Calculated properties

When In9Al2GaAs12 (Cm) is calculated with GGA-PBE, the energy of mixing from In3AlAs4 and In3GaAs4 in the R3m structure is 0.567 meV/atom.
We ran GGA-PBE on Ga2AlIn9As12 (Cm) and found that its energy of mixing from In3AlAs4 and In3GaAs4 in the R3m structure is 0.571 meV/atom.